First-principles data

* hafnium silicate (space group I41/amd), F_O-Y_Hf associate: DFT-HSE06 E_bind (Fermi energy at the valence band edge, energy cost of separating the pair) 0.33 eV, E_bind (Fermi energy at mid-gap, energy cost of separating the pair) 0.62 eV, E_bind (neutral pair from neutral constituents, energy cost of separating the pair) 6.53 eV
* ordered Hf0.5Zr0.5O2 (space group Pc), F_O-Va_Hf associate, compositionally ordered alloy: DFT-HSE06 (remark: the host may rearrange around F_O–v_Hf(0); F_O–v_Hf can rearrange into a lower defect; v_Hf(0) can rearrange into a lower defect; the host may rearrange around v_Hf(0); v_Hf can rearrange into a lower defect) E_bind (neutral pair from neutral constituents, energy cost of separating the pair) 4.63 eV
* HfO2 (space group Pca21), Sr on Hf's site next to Zr on Hf's site: DFT-HSE06 E_bind (Sr_Hf^0 + Zr_Hf^0 ⇌ (Sr_Hf–Zr_Hf)^0, energy cost of separating the pair) 0.04 eV, E_bind (Sr_Hf^-2 + Zr_Hf^0 ⇌ (Sr_Hf–Zr_Hf)^-2, energy cost of separating the pair) 0.01 eV
* m-zirconium dioxide, Sc_Zr-Va_O associate: PBE0 E_bind (Sc_Zr^0 + Va_O^+2 ⇌ (Sc_Zr–Va_O)^+2, energy cost of separating the pair) 0.54 eV, E_bind (Sc_Zr^-1 + Va_O^+2 ⇌ (Sc_Zr–Va_O)^+1, energy cost of separating the pair) 0.79 eV, E_bind (Sc_Zr^-1 + Va_O^+1 ⇌ (Sc_Zr–Va_O)^0, energy cost of separating the pair) 0.44 eV, E_bind (Sc_Zr^-1 + Va_O^0 ⇌ (Sc_Zr–Va_O)^-1, energy cost of separating the pair) 0.00 eV
* wurtzite ZnO (space group P63mc), Mg on Zn's site next to a vacancy of Zn: DFT-HSE06 E_bind (Fermi energy at the valence band edge, energy cost of separating the pair) -0.01 eV, E_bind (Fermi energy at mid-gap, energy cost of separating the pair) 0.00 eV, E_bind (Fermi energy at the conduction band edge, energy cost of separating the pair) 0.00 eV, E_bind (neutral pair from neutral constituents, energy cost of separating the pair) -0.01 eV
* germanium, As_Ge-P_Ge associate: DFT-HSE06 E_bind (Fermi energy at the valence band edge, energy cost of separating the pair) -0.61 eV, E_bind (Fermi energy at mid-gap, energy cost of separating the pair) -0.46 eV, E_bind (Fermi energy at the conduction band edge, energy cost of separating the pair) 0.29 eV, E_bind (neutral pair from neutral constituents, energy cost of separating the pair) 0.29 eV
* α-quartz SiO2 (space group P3221), C on O's site next to a vacancy of O: DFT-HSE06 (remark: C_O–v_O(-1) has rearranged away from the named sites) E_bind (C_O^-1 + Va_O^0 ⇌ (C_O–Va_O)^-1, energy cost of separating the pair) 1.72 eV
* α-aluminum oxide, Ge_Al-Ge_Al associate: PBE0 E_bind (Ge_Al^+1 + Ge_Al^+1 ⇌ (Ge_Al–Ge_Al)^+2, energy cost of separating the pair) -0.42 eV, E_bind (Ge_Al^-1 + Ge_Al^+1 ⇌ (Ge_Al–Ge_Al)^0, energy cost of separating the pair) 0.67 eV, E_bind (Ge_Al^-1 + Ge_Al^-1 ⇌ (Ge_Al–Ge_Al)^-2, energy cost of separating the pair) -0.24 eV
* gallium nitride, Mn_Ga-Va_N associate: DFT-r2SCAN E_bind (Mn_Ga^+2 + Va_N^+1 ⇌ (Mn_Ga–Va_N)^+3, energy cost of separating the pair) -0.65 eV, E_bind (Mn_Ga^+1 + Va_N^+1 ⇌ (Mn_Ga–Va_N)^+2, energy cost of separating the pair) -0.13 eV, E_bind (Mn_Ga^0 + Va_N^+1 ⇌ (Mn_Ga–Va_N)^+1, energy cost of separating the pair) 0.53 eV, E_bind (Mn_Ga^-1 + Va_N^+1 ⇌ (Mn_Ga–Va_N)^0, energy cost of separating the pair) 1.35 eV, E_bind (Mn_Ga^-1 + Va_N^0 ⇌ (Mn_Ga–Va_N)^-1, energy cost of separating the pair) 1.46 eV
* beta-gallium(III) oxide, Ge_Ga-N_O associate: PBE0 (remark: Ge_Ga–N_O(+5) is lower with its parts further apart; Ge_Ga–N_O(+5) may not be converged) E_bind (Ge_Ga^+1 + N_O^+4 ⇌ (Ge_Ga–N_O)^+5, energy cost of separating the pair) -1.73 eV
* 2H-molybdenum disulphide (space group P63/mmc), P_S-Ti_Mo associate: DFT-HSE06 E_bind (P_S^-1 + Ti_Mo^0 ⇌ (P_S–Ti_Mo)^-1, energy cost of separating the pair) -0.25 eV, E_bind (P_S^-1 + Ti_Mo^-1 ⇌ (P_S–Ti_Mo)^-2, energy cost of separating the pair) -0.70 eV
* silicon, Zn_Si-C_i associate: DFT-HSE06 (remark: Zn_Si–C_i can rearrange into a lower defect) E_bind (Zn_Si^-1 + C_i^0 ⇌ (Zn_Si–C_i)^-1, energy cost of separating the pair) 1.37 eV, E_bind (Zn_Si^-2 + C_i^0 ⇌ (Zn_Si–C_i)^-2, energy cost of separating the pair) 0.90 eV
* rutile germania, F_O-Va_Ge associate: DFT-r2SCAN (remark: F_O–v_Ge can rearrange into a lower defect; v_Ge can rearrange into a lower defect) E_bind (F_O^+1 + Va_Ge^-3 ⇌ (F_O–Va_Ge)^-2, energy cost of separating the pair) 2.37 eV
* zinc selenide, Al_Zn-Va_Se associate: DFT-r2SCAN E_bind (Al_Zn^+1 + Va_Se^+2 ⇌ (Al_Zn–Va_Se)^+3, energy cost of separating the pair) -1.31 eV, E_bind (Al_Zn^+1 + Va_Se^0 ⇌ (Al_Zn–Va_Se)^+1, energy cost of separating the pair) -0.03 eV
* zinc-blende boron nitride, C_B-O_N associate: PBE0 E_bind (C_B^+1 + O_N^+1 ⇌ (C_B–O_N)^+2, energy cost of separating the pair) -1.57 eV, E_bind (C_B^0 + O_N^+1 ⇌ (C_B–O_N)^+1, energy cost of separating the pair) 1.86 eV, E_bind (C_B^-1 + O_N^+1 ⇌ (C_B–O_N)^0, energy cost of separating the pair) 2.70 eV, E_bind (C_B^-1 + O_N^0 ⇌ (C_B–O_N)^-1, energy cost of separating the pair) 2.51 eV
* 4H-silicon carbide (space group P63mc), B_Si-Va_Si associate: DFT-HSE06 (remark: B_Si–v_Si(-4) may not be converged; B_Si–v_Si can rearrange into a lower defect; v_Si can rearrange into a lower defect) E_bind (B_Si^-1 + Va_Si^-3 ⇌ (B_Si–Va_Si)^-4, energy cost of separating the pair) -0.85 eV